r2SCAN+D3(BJ) gives a substitutional In impurity at the Sn site in SnVS2Se2 (P-3m1, No. 164) (1/4 substitution) a unit-cell edge length a of 3.569 angstrom, a cell parameter along the c axis of 11.53 angstrom, an average distance from the dopant site to its 6 nearest neighbors of 2.574 angstrom and a change in average atomic volume of -2.808 %.
SOGGA11 gives Ti substituting for In in MgAg2InF7 (Imma) (1 in 4) (remark: doubtful: it includes the strain energy of another functional's geometry) a substitution energy E_sub of -2.79 eV.
PET-MAD-S 1.6 (machine-learned potential) gives the Hf2Se3 (010) surface (P21/m, No. 11) (5.5-Å-thick slab) a surface energy per unit area of 0.90 J m-2.
SOGGA gives the Al4Np (100) surface (Imma, No. 74) (8.8-Å-thick slab) (remark: not the ground state; doubtful) a WF of 3.72 eV.
PET-OMAD-S (machine-learned potential) gives a substitutional As impurity at the Ge site (site 1 of 3) in ordered Sn0.1875Ge0.1875Si0.625 (Cm, No. 8) (1/6 substitution) a substitution energy E_sub of 0.12 eV.
BEEF-vdW predicts that K5HBr4 (I4/mmm, No. 139) has an electron effective mass m* of 0.46 m₀.
PBEsol predicts that the Al4CuAg2Ir (11-20) surface (P3m1, No. 156) (6.3-Å-thick slab) (remark: doubtful: the cells may differ in a second way, such as a distortion that only some of them made, so their differences needn't come from the stated change) has a surface energy per unit area of 1.42 J m-2.
r2SCAN predicts that Ta2Nb4As3P3 (Imm2) has a unit-cell edge length a of 3.383 angstrom, a b-axis lattice constant of 3.396 angstrom and a cell parameter along the c axis of 34.87 angstrom.
r2SCAN predicts that a substitutional Pd impurity at the Al site in AlRu2Nb (Fm-3m, No. 225) (1/8 substitution) has an electronic density of states near the Fermi level (within about 0.4 eV) of 0.388 states/eV per atom.
PET-OMat-S (machine-learned potential) gives RuNi2Cu2Al5 (P4/mmm) a volume of 12.9 Å³ per atom.
BEEF-vdW predicts that a neutral vacant Sb site in GaTi5Sb2 (I4/mcm, No. 140) (32-atom simulation cell) has an electronic density of states near the Fermi level (within about 0.4 eV) of 1.019 states/eV per atom.
HISS gives a substitutional Ti impurity at the Ta site in Ta2NaKO6 (Amm2, No. 38) (1/6 substitution) (remark: doubtful: the run may have ended in a false, metastable or unconverged electronic or spin state) a calculated largest eigenvalue gap in the neighborhood of the Fermi level of 2.750 eV, a calculated gap between the highest occupied and lowest unoccupied levels of 0.000 eV and a maximum local spin moment of 0.287 μB.